Relaxed structures from a DFT study of the reaction SiH3CH3* → SiH2CH3* + H* on Co/Si-terminated CoSi(100) precovered with 6.8 CH3 per nm²

They can include metastable forms and reference structures, such as a clean host or a free molecule. Learned potentials proposed many of the starting structures, and made any amorphous part.

A slab (C8Co48H24Si48), relaxed in rev-vdW-DF2 with the first 48 atoms held:
128
Lattice="12.4992 0 0 -3.1248 9.3744 0 0 0 25" pbc="T T F"
Co 0 2.219 6
Co 6.25 2.219 6
Co 3.125 5.344 6
Co 9.374 5.344 6
Co 0 8.469 6
Co 6.25 8.469 6
Si 0.983 0 6.055
Si 7.232 0 6.055
Si 4.107 3.125 6.055
Si 10.357 3.125 6.055
Si 0.983 6.25 6.055
Si 7.232 6.25 6.055
Si 4.687 0.58 6.874
Si 10.937 0.58 6.874
Co 2.468 1.562 6.929
Co 8.718 1.562 6.929
Si 1.562 3.704 6.874
Si 7.812 3.704 6.874
Co -0.657 4.687 6.929
Co 5.593 4.687 6.929
Si -1.562 6.829 6.874
Si 4.687 6.829 6.874
Co 2.468 7.812 6.929
Co 8.718 7.812 6.929
Co 4.687 2.468 8.21
Co 10.937 2.468 8.21
Co 1.562 5.593 8.21
Co 7.812 5.593 8.21
Co -1.562 8.718 8.21
Co 4.687 8.718 8.21
Si 0.58 1.562 8.264
Si 6.829 1.562 8.264
Si 3.704 4.687 8.264
Si 9.954 4.687 8.264
Si 0.58 7.812 8.264
Si 6.829 7.812 8.264
Co 5.344 0 9.139
Co 11.594 0 9.139
Si 3.125 0.983 9.084
Si 9.374 0.983 9.084
Co 2.219 3.125 9.139
Co 8.469 3.125 9.139
Si 0 4.107 9.084
Si 6.25 4.107 9.084
Co -0.906 6.25 9.139
Co 5.344 6.25 9.139
Si 3.125 7.232 9.084
Si 9.374 7.232 9.084
Co 0.007 2.223 10.414
Co 6.273 2.233 10.418
Co 9.387 5.345 10.424
Co 3.152 5.358 10.417
Co 0.023 8.464 10.399
Co 6.259 8.49 10.421
Si 7.23 0 10.5
Si 4.114 3.138 10.467
Si 10.346 3.109 10.509
Si 0.993 6.247 10.483
Si 7.228 6.236 10.504
Si -2.144 9.364 10.479
Si 4.685 0.555 11.306
Si 10.96 0.557 11.316
Co 2.467 1.526 11.294
Si 1.573 3.682 11.288
Si 7.822 3.697 11.329
Co -0.644 4.665 11.307
Si -1.535 6.799 11.312
Si 4.697 6.809 11.327
Co 8.748 7.75 11.343
Co 8.729 1.532 11.406
Co 5.619 4.659 11.353
Co 2.478 7.774 11.372
Co 4.696 2.476 12.516
Co -1.501 8.709 12.547
Co 10.96 2.457 12.613
Co 1.619 5.568 12.562
Co 7.853 5.602 12.603
Co 4.68 8.703 12.585
Si 6.83 1.591 12.809
Si 10.004 4.686 12.838
Si 0.59 7.745 12.768
Si 6.816 7.844 12.763
Si 0.606 1.536 12.857
Si 3.757 4.702 12.852
Co 2.228 3.064 13.367
Co 2.219 9.327 13.411
Co 8.525 9.283 13.373
Si 3.194 0.938 13.518
Co 8.547 3.108 13.452
Si 0.097 4.023 13.452
Co -0.853 6.098 13.529
Co 5.453 6.17 13.458
Si 9.53 7.16 13.597
Si 9.528 0.888 13.699
Si 6.336 4.003 13.749
Si 3.262 7.154 13.719
H 8.588 9.097 15.146
H 5.152 0.114 15.173
C 4.049 0.457 15.195
C 8.985 8.015 15.234
C 8.881 3.848 15.278
C 5.618 6.511 15.412
C 5.803 3.484 15.527
H 9.949 3.747 15.523
H 8.566 4.882 15.481
C -0.863 6.173 15.534
C 2.625 6.859 15.505
C 9.148 0.741 15.575
H 4.71 3.574 15.625
H 1.551 7.057 15.571
H 6.094 2.435 15.688
H 6.654 6.295 15.713
H 5.369 7.542 15.682
H 0.379 9.032 15.713
H 8.085 0.899 15.809
H 4.101 1.363 15.812
H 2.793 5.806 15.783
H -0.709 7.225 15.819
H 8.197 7.491 15.788
H 8.298 3.174 15.919
H -0.034 5.577 15.941
H -2.624 8.135 15.865
H 6.314 9.115 15.918
H -1.794 5.821 15.998
H 4.954 5.841 15.97
H 9.753 1.484 16.113
H 3.154 7.505 16.222
H 6.279 4.107 16.293
